First-principles data

DFT (PBEsol) gives orthorhombic AlInSc2N4 (space group No. 47) (at a pressure of 10 GPa) a unit-cell edge length a of 3.058 Å, a cell length b of 4.393 Å, a unit cell dimension c of 6.187 Å, a D_calc of 5.749 g/cm^3, an average nearest-neighbor distance of 2.122 Å and a shortest Sc nearest-neighbour distance of 2.144 Å.

r2SCAN meta-GGA predicts that monoclinic Ti3ZrSi3Ge (space group No. 6) has a unit-cell edge length a of 5.108 Å, a cell length b of 3.699 Å, a unit cell dimension c of 6.700 Å, a D_calc of 5.138 g/cm^3, an average nearest-neighbor distance of 2.534 Å and a lattice angle β of the conventional cell of 90.58 degrees.

r2SCAN+rVV10 predicts that tetragonal SnCdO2 (space group No. 99) (at a pressure of 1.5 GPa) has a unit-cell edge length a of 3.865 Å, a unit cell dimension c of 4.288 Å, a D_calc of 6.821 g/cm^3, an average nearest-neighbor distance of 2.177 Å, a shortest Sn nearest-neighbour distance of 2.158 Å and a longest Sn–neighbour distance in the first coordination sphere of 2.158 Å.

rev-vdW-DF2 gives Si7C4Ge3 (space group R3m) a unit-cell edge length a of 3.048 Å, a unit cell dimension c of 74.94 Å, a D_calc of 3.821 g/cm^3, an average nearest-neighbor distance of 2.090 Å, a shortest Si nearest-neighbour distance of 1.849 Å and a longest Si–neighbour distance in the first coordination sphere of 2.767 Å.

DFT-LDA predicts that rhombohedral SnSi11 (space group No. 146) has a unit-cell edge length a of 6.687 Å, a unit cell dimension c of 19.16 Å, a D_calc of 2.871 g/cm^3, an average nearest-neighbor distance of 2.351 Å, a shortest Sn nearest-neighbour distance of 2.530 Å and a longest Sn–neighbour distance in the first coordination sphere of 2.531 Å.

r2SCAN meta-GGA gives orthorhombic TaNbSi2 (space group No. 25) (at a pressure of 2.5 GPa) a unit-cell edge length a of 4.633 Å, a cell length b of 7.494 Å, a unit cell dimension c of 7.097 Å, a D_calc of 8.896 g/cm^3, an average nearest-neighbor distance of 2.578 Å and an average distance from the Nb site to its first coordination shell of 2.837 Å.

DFT (PBE) predicts that Sc2TaNbN4 (space group P3m1) (+1.2% biaxial strain in the (11-20) plane) has a unit-cell edge length a of 3.110 Å, a unit cell dimension c of 21.50 Å, a D_calc of 7.813 g/cm^3, an average nearest-neighbor distance of 2.213 Å, a shortest Sc nearest-neighbour distance of 2.199 Å and a longest Sc–neighbour distance in the first coordination sphere of 2.288 Å.

r2SCAN meta-GGA gives In2Ga2PAs3 (space group R3m) a unit-cell edge length a of 4.127 Å, a unit cell dimension c of 40.57 Å, a D_calc of 5.201 g/cm^3 and an average nearest-neighbor distance of 2.493 Å.

r2SCAN meta-GGA gives cubic silver(I) oxide (space group No. 224) (at a pressure of 2 GPa) a unit-cell edge length a of 4.718 Å, a D_calc of 7.327 g/cm^3, an average nearest-neighbor distance of 2.043 Å and a ⟨dNN⟩ (Ag site, 2-fold coordination) of 2.043 Å. In the lab, Ag2O (Pn-3m) at ambient pressure shows a = 4.76 Å. In the lab, Ag2O (cubic, Pn-3m) at ambient pressure shows a density of 7.22 g/cm³ (298 K).

PBE+D3(BJ) predicts that trigonal Ta2Hf3S6Se4 (space group No. 156) has a unit-cell edge length a of 3.541 Å, a unit cell dimension c of 29.41 Å, a D_calc of 7.306 g/cm^3, an average nearest-neighbor distance of 2.545 Å, a shortest S nearest-neighbour distance of 2.496 Å and a longest S–neighbour distance in the first coordination sphere of 2.515 Å.

DFT-LDA gives hcp La (space group P63/mmc) (+2% biaxial strain in the (0001) plane) a unit-cell edge length a of 3.637 Å, a unit cell dimension c of 5.804 Å, a D_calc of 6.937 g/cm^3, an average nearest-neighbor distance of 3.582 Å, a shortest La nearest-neighbour distance of 3.582 Å and a longest La–neighbour distance in the first coordination sphere of 3.637 Å. In the lab, unstrained La (hexagonal, P63/mmc) shows a density of 6.15 g/cm³.

PBE+U predicts that orthorhombic Cr5TlO8 (space group No. 53) has a unit-cell edge length a of 6.342 Å, a cell length b of 6.551 Å and a unit cell dimension c of 8.093 Å.

DFT (PBE) predicts that CsCl-type AlIr (at a pressure of 6 GPa) has a unit-cell edge length a of 2.991 Å, a D_calc of 13.60 g/cm^3, an average nearest-neighbor distance of 2.591 Å, a shortest Ir nearest-neighbour distance of 2.591 Å, a longest Ir–neighbour distance in the first coordination sphere of 2.591 Å and a ΔV/V of -2.425 %. In the lab, AlIr (B2, Pm-3m) at ambient pressure shows a = 2.977 Å. In the lab, AlIr (Pm-3m) at ambient pressure shows a density of 13.709 g/cm³ (X-ray).

DFT (PBE) gives hexagonal CoTiSi (space group No. 189) ((11-20) in-plane biaxial strain of -3.6%) a unit-cell edge length a of 5.912 Å, a unit cell dimension c of 3.579 Å, a D_calc of 6.006 g/cm^3, an average nearest-neighbor distance of 2.365 Å, a shortest Ti nearest-neighbour distance of 2.502 Å and a longest Ti–neighbour distance in the first coordination sphere of 3.191 Å.

DFT (PBEsol) predicts that tetragonal ZrCo2Si2 (space group No. 139) has a unit-cell edge length a of 3.709 Å, a unit cell dimension c of 9.604 Å, a D_calc of 6.666 g/cm^3, an average nearest-neighbor distance of 2.355 Å, a shortest Zr nearest-neighbour distance of 2.872 Å and a longest Zr–neighbour distance in the first coordination sphere of 3.034 Å.

DFT (PBE) predicts that trigonal MoWN2 (space group No. 156) ((0001) in-plane biaxial strain of +1.5%) has a unit-cell edge length a of 5.824 Å, a unit cell dimension c of 5.674 Å, a D_calc of 12.27 g/cm^3, an average nearest-neighbor distance of 2.170 Å, a shortest N nearest-neighbour distance of 2.150 Å and a longest N–neighbour distance in the first coordination sphere of 2.250 Å.

r2SCAN meta-GGA predicts that monoclinic Pb4GeSn3 (space group No. 3) (uniaxially strained by +1% along [001]) has a unit-cell edge length a of 6.600 Å, a cell length b of 6.635 Å, a unit cell dimension c of 6.750 Å, a D_calc of 7.065 g/cm^3, an average nearest-neighbor distance of 2.809 Å and a shortest Pb nearest-neighbour distance of 2.790 Å.

DFT (PBE) gives CuAu-ordered AlGaAs2 ((001) in-plane biaxial strain of -1.5%) a unit-cell edge length a of 4.001 Å, a unit cell dimension c of 5.809 Å, a D_calc of 4.402 g/cm^3, an average nearest-neighbor distance of 2.470 Å, a shortest As nearest-neighbour distance of 2.468 Å and a longest As–neighbour distance in the first coordination sphere of 2.477 Å.

DFT (PBEsol) gives rhombohedral tin(II) telluride a unit-cell edge length a of 4.437 Å, a unit cell dimension c of 10.87 Å, a D_calc of 6.619 g/cm^3 and an average nearest-neighbor distance of 3.128 Å. When SnTe (rock salt, Fm-3m) is measured, the density is 6410 kg/m³ (300 K).

DFT (PBEsol) gives monoclinic HZO (space group No. 7) a unit-cell edge length a of 5.032 Å, a cell length b of 5.238 Å, a unit cell dimension c of 5.053 Å, a D_calc of 8.321 g/cm^3, an average nearest-neighbor distance of 2.065 Å and a lattice angle β of the conventional cell of 90.20 degrees.

DFT (PBEsol) predicts that monoclinic Bi4AsO4I (space group No. 12) (uniaxially strained by +2.25% along [100]) has a unit-cell edge length a of 13.17 Å, a cell length b of 3.882 Å, a unit cell dimension c of 8.078 Å, a D_calc of 9.231 g/cm^3, an average nearest-neighbor distance of 2.460 Å and a shortest O nearest-neighbour distance of 2.236 Å.

DFT (PBE) gives tetragonal Ag3Cu2Au3 (space group No. 115) ((001) in-plane biaxial strain of +3%) a unit-cell edge length a of 4.161 Å, a unit cell dimension c of 7.715 Å, a D_calc of 12.95 g/cm^3, an average nearest-neighbor distance of 2.833 Å, a shortest Cu nearest-neighbour distance of 2.829 Å and a longest Cu–neighbour distance in the first coordination sphere of 2.942 Å.

PBE+U predicts that monoclinic Cr4GeO8 (space group No. 12) has a unit-cell edge length a of 12.97 Å, a cell length b of 3.014 Å, a unit cell dimension c of 9.873 Å and a lattice angle β of the conventional cell of 127.9 degrees.

r2SCAN meta-GGA predicts that tetragonal SnInTe2 (space group No. 123) has a unit-cell edge length a of 4.465 Å, a unit cell dimension c of 6.284 Å, a D_calc of 6.477 g/cm^3, an average nearest-neighbor distance of 3.142 Å, a shortest Te nearest-neighbour distance of 3.142 Å and a longest Te–neighbour distance in the first coordination sphere of 3.157 Å.

DFT (PBE) gives orthorhombic MoW3O12 (space group No. 25) ((001) in-plane biaxial strain of +0.75%) a unit-cell edge length a of 5.387 Å, a cell length b of 10.78 Å, a unit cell dimension c of 3.988 Å, a D_calc of 6.018 g/cm^3, an average nearest-neighbor distance of 1.839 Å and a shortest W nearest-neighbour distance of 1.771 Å.

r2SCAN meta-GGA predicts that HfSnS4 (space group Cmmm) (-1.6% biaxial strain in the (001) plane) has a unit-cell edge length a of 8.361 Å, a cell length b of 8.484 Å, a unit cell dimension c of 3.789 Å, a D_calc of 5.257 g/cm^3, an average nearest-neighbor distance of 2.507 Å and a shortest S nearest-neighbour distance of 2.503 Å.

r2SCAN meta-GGA gives hexagonal Ru6LaLuSi4 (space group No. 191) a unit-cell edge length a of 5.574 Å, a unit cell dimension c of 7.227 Å, a D_calc of 8.819 g/cm^3, an average nearest-neighbor distance of 2.543 Å, a shortest Lu nearest-neighbour distance of 3.218 Å and a longest Lu–neighbour distance in the first coordination sphere of 3.613 Å.

rev-vdW-DF2 gives marcasite FeTe2 (space group Pnnm) a unit-cell edge length a of 5.244 Å, a cell length b of 6.236 Å, a unit cell dimension c of 3.868 Å, a D_calc of 8.166 g/cm^3, an average nearest-neighbor distance of 2.545 Å and a shortest distance between iron and a neighbouring atom of 2.545 Å. Measurements on it find a = 5.26 Å (ε, oP6, on the paper's own axes) and a density of 8.092 g/cm³ (frohbergite, 298 K, X-ray cell volume).

DFT (PBEsol) predicts that cubic Al4AsP3 (space group No. 215) ((111) in-plane biaxial strain of +1.5%) has a unit-cell edge length a of 5.567 Å, a D_calc of 2.655 g/cm^3, an average nearest-neighbor distance of 2.392 Å, a shortest As nearest-neighbour distance of 2.437 Å, a longest As–neighbour distance in the first coordination sphere of 2.457 Å and a perpendicular strain ε⊥ along the (111) normal of -0.827 %.

DFT (PBE) predicts that In3AlO6 (space group R3) (-0.8% uniaxial strain along [0001]) has a unit-cell edge length a of 5.394 Å, a unit cell dimension c of 14.13 Å, a D_calc of 6.538 g/cm^3, an average nearest-neighbor distance of 2.016 Å, a shortest Al nearest-neighbour distance of 1.937 Å and a longest Al–neighbour distance in the first coordination sphere of 2.004 Å.

DFT (PBE) gives Mn7FeNi8 (space group Fmmm) a unit-cell edge length a of 5.667 Å, a cell length b of 11.36 Å, a unit cell dimension c of 12.27 Å, a D_calc of 7.655 g/cm^3, an average nearest-neighbor distance of 2.511 Å and a shortest Ni nearest-neighbour distance of 2.501 Å.

DFT (PBE) predicts that CdPbAs2 (space group P-4m2) (at 2 GPa) has a unit-cell edge length a of 4.407 Å, a unit cell dimension c of 6.149 Å, a D_calc of 6.527 g/cm^3, an average nearest-neighbor distance of 2.661 Å, a shortest As nearest-neighbour distance of 2.634 Å and a longest As–neighbour distance in the first coordination sphere of 2.742 Å.